Computed values

We ran LAK on r2SCAN geometries on an O atom (bonded to 2 In and 3 Zn; to 2 In and 2 Zn without the defect; 2.66 Å from the defect) at an O vacancy holding one H (charge -1; as H on metal; the missing O was bonded to 1 In, 1 Ga and 2 Zn; nearest metals Zn at 1.6 Å, Zn at 1.9 Å, Ga at 2.2 Å, In at 2.6 Å and Ga at 3.0 Å) in melt-quenched amorphous InGaZnO4 (quench rate 3 K/ps) (remark: such values missed their lab check; a learned potential made the glass; metals trap two of the electrons, and in HSE06 such forms are almost never as stable as charge +1; the sign means little, as η is near 1) and found that its nuclear quadrupole coupling constant C_Q of ¹⁷O is -1.39 MHz.
We ran LAK on r2SCAN geometries on an O atom (bonded to 4 In; 3.28 Å from the defect) at an O vacancy holding one H (charge +1; as H on metal; the missing O was bonded to 4 In; nearest metals In at 1.8 Å, In at 2.6 Å, In at 2.6 Å, In at 3.6 Å and In at 3.6 Å) in glassy In2O3 (remark: such values missed their lab check; a learned potential made the glass; includes a lasting rearrangement of the glass) and found that its nuclear quadrupole coupling constant C_Q of ¹⁷O is -1.64 MHz.